{"compound": "α-cristobalite SiO2(101) with 4.9 single silanols per nm²", "system": "C atom (in a molecule with no bond to the surface; bonded to 3 H and N; one of 4 alike) of intact adsorbed SiMe2(NMe2)2, coverage 0.61 per nm²", "method": "r2SCAN ΔSCF on r2SCAN+rVV10 geometries", "remark": "not checked against measurements", "carbon 1s core-level shift (CLS) vs. the C atom with 3 H and one N as nearest neighbours in the free SiMe2(NMe2)2 molecule [eV]": 0.08}
{"compound": "HfO2(001) (monoclinic, clean surface)", "system": "C atom (bonded to 3 H and Al; one of 2 alike) of intact adsorbed AlMe2Cl, adsorbed at an areal density of 0.95/nm²", "method": "HSE06 ΔSCF on r2SCAN+rVV10 geometries", "remark": "not checked against measurements; the surface is metastable, as it has a lower form; a bond of the surface opens", "chemical shift of the carbon 1s binding energy relative to carbon bound to 3 H and Al in vapour-phase dimethylaluminium chloride [eV]": -1.56}
{"compound": "amorphous Al2O3 with 7.2 F per nm²", "system": "C atom (bonded to H, 2 C and Co; one of 5 alike) of intact adsorbed CoCp(CO)2, coverage 0.90 per nm²", "method": "r2SCAN ΔSCF on r2SCAN+rVV10 geometries", "remark": "not checked against measurements; one small patch, and a learned potential made the glass; the surface is metastable, as it has a lower form; a bond of the surface opens", "core-level C 1s binding-energy shift (relative to C bonded to H, 2 C and Co in gaseous CoCp(CO)2) [eV]": 0.22, "initial-state part of the C 1s shift (relative to C bonded to H, 2 C and Co in gaseous CoCp(CO)2) [eV]": 0.94}